Q: What does r2SCAN give for YLuRu6C4 (P6/mmm)?
A: The cell volume per atom is 12 Å3/atom.